Computed values

[r²SCAN] TiNbMn4Sb2 (P4/mmm): volume per atom = 17.0 Å³/atom
[r2SCAN+rVV10] monoclinic Cu₃CdSbS₅ (Pm): crystallographic density D_x = 4.88 g/cc, signed distance to the hull of all other phases (positive above) = 65 meV atom⁻¹, cohesive energy per atom = 3.54 eV/atom, Fermi-level density of states = 0.30 per eV per atom
[HSE] CrS (P21/c): largest atomic magnetic moment = 3.40 Bohr magnetons, magnetization = 0.00 T [expt.: CrS (C2/c): ordered moment 3.4 μB (for Cr, 77 K)]
[r²SCAN] orthorhombic Th₂CoNi₉ (Immm): ΔE_f = -0.33 eV/atom
[r2SCAN+rVV10] Sn3MoO6 (P21/c): crystallographic density D_x = 6.25 g/cc, signed distance to the hull of all other phases (positive above) = 24 meV atom⁻¹, cohesive energy per atom = 5.14 eV/atom, Fermi-level density of states = 0.06 per eV per atom
[r²SCAN] cubic FeIr₂Be(331) surface (Fm3̄m): WF = 4.96 eV
[r2SCAN+rVV10] Nb4P3N (Imm2): crystallographic density D_x = 6.83 g/cc, signed distance to the hull of all other phases (positive above) = 117 meV atom⁻¹, cohesive energy per atom = 6.40 eV/atom, Fermi-level density of states = 0.46 per eV per atom
[r2SCAN+rVV10] rhombohedral Sb₄Te₃ (R3̄m): bulk elastic modulus = 30 GPa
[r2SCAN+U] orthorhombic Mg₂VO₃ (Pmma): magnetic moment per atom = 0.00 Bohr magnetons per atom
[r2SCAN+rVV10] B34O9S28 (P1): ΔE_f = -0.91 eV/atom
[r²SCAN] monoclinic Sc₂Nb₃Mn₉Al(401̄) surface (C2): γ_surf = 1.99 J/m2
[r²SCAN] orthorhombic CaRuInGe₂ (Pnma): calculated VBM–CBM gap = 0.00 eV